Calculated properties

formula  symmetry  system  theory  remark  result
4H-silicon carbide  -  complex of fluorine in an interstitial position and silicon-site beryllium (F(i)–Be(Si)), lowest-energy configuration for each charge state  DD-r²SCAN  the pair may not be bound; not checked against measurements  relaxation volume at charge -3, Fermi level at the top of the valence band 9.4 Å^3; V_rel (q = -3, EF = CBM) 8.0 Å^3; ∂E^f/∂ε_biax, (001) plane, tensile ε > 0, q = -3, EF = VBM -159 meV/%; strain sensitivity of the defect formation energy under [100] uniaxial tensile stress, signed minimum over orientations (q = -3, Fermi level at VBM) -79 meV/%; formation energy change per unit tensile strain under [100] uniaxial stress, highest value over orientations, q = -3, EF at the valence band maximum -55 meV/%
polar orthorhombic hafnium oxide  Pca2_1, No. 29  complex of hafnium-site scandium and oxygen-site nitrogen (Sc(Hf)–N(O)), lowest-energy configuration for each charge state  HSE  not checked against measurements  relaxation volume at charge +1, Fermi level at the top of the valence band 4.5 Å^3; V_rel (q = +1, EF = CBM) 5.9 Å^3
monoclinic ZrO2  P21/c  Nb on Zr's site next to interstitial H, in its lowest form at each charge  r²SCAN  not checked against measurements  defect relaxation volume for q = 0 -2.7 Å^3; dE_f/dε for biaxial strain in the (001) plane, tension positive, q = 0 -9 meV/%; strain derivative of the defect formation energy under uniaxial tension along [100], charge state 0 7 meV/%
α-quartz silica  P3_221, No. 154  complex of silicon-site magnesium and oxygen-site carbon (Mg(Si)–C(O)), lowest-energy configuration for each charge state  HSE  depends on the cell's size; not checked against measurements  relaxation volume at charge -1, Fermi level at the top of the valence band -1.8 Å^3; V_rel (q = -1, EF = CBM) -18.7 Å^3